{"formula": "C8H16MnN6O8", "sg": "P21/c", "xc": "r2SCAN+rVV10", "formation energy [eV/atom]": -0.59}
{"formula": "Cu₇ZnSi₂", "sg": "I4/mmm", "xc": "r²SCAN", "formation energy [eV/atom]": 0.00}
{"formula": "KPbCoCl₅", "sg": "C2/c", "xc": "r2SCAN+U+rVV10", "electron mass (along b) [m_e]": 10, "electron mass (at 6° from a) [m_e]": 18}
{"formula": "Sc₅PS₄", "sg": "Immm", "xc": "r²SCAN", "mean Bader basin volume (Sc) [Å³]": 10.7, "mean Bader basin volume (P) [Å³]": 26.5, "mean Bader basin volume (S) [Å³]": 24.8}
{"formula": "KLiReF₆", "sg": "P3̄1c", "xc": "r²SCAN", "formation energy [eV/atom]": -2.74}
{"formula": "Na₂CoCl₂F₂", "sg": "C2/m", "xc": "r2SCAN+U shifted to the HSE06 gap", "refractive index at 589 nm (at 59° from a)": 1.57, "refractive index at 589 nm (at 29° from c)": 1.63, "refractive index at 589 nm (along b)": 1.64}
{"formula": "C₁₄H₂₄Cu₂O₂₂", "sg": "P1̄", "xc": "r2SCAN+rVV10", "formation energy [eV/atom]": -0.82}
{"formula": "Pb₂SnS₄", "sg": "Cmmm", "xc": "HSE06", "calculated band gap [eV]": 0.79}